First-principles data

HSE06 predicts that Hf at the Al position paired with Zr at the Al position in α-aluminium oxide (charge +1, spin 1/2, about C3 symmetry, nucleus: Al with 6 O at 1.81 to 1.99 Å, 2.93 Å from the atom with the most spin, mean of 3 alike) has a ²⁷Al nuclear quadrupole coupling constant (NQCC) of 2.39 MHz, a ηQ of 0.86, an atomic spin population (Voronoi partitioning) of 0.002 electrons and an integrated d spin density inside the atomic PAW sphere of 0.001 electrons.

PBEsol on HSE06 geometries predicts that Be at the Al position paired with Ge at the Al position in wurtzite aluminium nitride [P6_3mc, No. 186] (charge -1, spin 1/2, about Cs symmetry, nucleus: Al with 4 N at 1.89 to 1.91 Å, 2.94 Å from the atom with the most spin, mean of 2 alike, the lower in isotropic coupling's size of 2 such) (remark: this charge is never the stable one) has a ²⁷Al nuclear quadrupole coupling constant (NQCC) of -2.39 MHz and an atomic spin population (Voronoi partitioning) of 0.002 electrons.

PBEsol on HSE06 geometries gives Al on Hf's site next to a vacancy of O in HfO2 [Pca21] (charge 0, spin 1/2, on the O site with 4 Hf at a mean 2.18 Å, about C1 symmetry, nucleus: Al with 6 O at 1.91 to 2.12 Å, part of the defect, 3.77 Å from the atom with the most spin) (remark: the electron may be partly the host's own) a ²⁷Al nuclear quadrupole coupling constant (NQCC) of -3.41 MHz and an atomic spin population (Voronoi partitioning) of 0.003 electrons.